{"formula": "Li2MgO24Sc4Si8", "sg": "C2/m, #12", "case": "ion: Li, by: vacancy, directions: 1", "xc": "a learned potential (on structures that it relaxed and DFT didn't)", "diffusion barrier of lithium vacancies along the easiest route, computed with a machine-learning force field (MLFF) [eV]": 1.11}